Simulation summary

gaseous HfCpCl2 (name: dichloro(cyclopentadienyl)hafnium) was studied in ωB97M-V//ωB97X-D3(BJ), where its Hf 5d AO contribution to the ionized MO (vertical ionization) equals 67 %, its Hf 6s AO contribution to the ionized MO (vertical ionization) equals 22 %, its C 2p AO contribution to the ionized MO (vertical ionization) equals 5 %, its proportion of the orbital losing an electron on vertical ionization that is not described by the free atoms' occupied shells equals 6 % and its r_rms (ionized orbital, vertical ionization) equals 1.6 Å.
The removal of one surface atom as C(g) on initially unpassivated, dimerized diamond (100) in the symmetric (2×1) structure, after adsorbing 1.0 oxygen atoms per nm² (cell area 1.01 nm²) was studied in rev-vdW-DF2//r2SCAN+rVV10 (remark: not checked against measurements; an upper bound; its electronic state is in doubt; r2SCAN+rVV10's magnetism here may be an artefact), where its lowest removal energy found among the sites, with any ligands supplied by the surface equals 7.53 eV.
The reaction PH3(g) → PH2* + H* (dissociative adsorption) at neighbouring atoms of two dimers in one row (bare Ge and bare Ge) on 2×1-reconstructed clean Ge(001) (surface supercell of 2.56 nm²) was studied in HSE06-D3(BJ)//r2SCAN+rVV10 (remark: not checked against measurements), where its ΔE_ads before reaction (negative if bound) equals -1.13 eV and its E_rxn (product vs. separated reactants) equals -1.37 eV.
The band of the rock of CH3 bonded to Si (the highest in wavenumber of 3 such; 3 modes per cell) at the reacting site after the step N-H* + SiMe3Cl → N-SiMe3* + HCl on β-Si3N4(0001) surface terminated with 6.0 NH2 and 6.0 NH per nm² (simulation cell of 1.5 nm²) was studied in rev-vdW-DF2 (remark: not checked against measurements; the product may have lower forms), where its infrared intensity per cell for polarization perpendicular to the surface equals 22 km/mol.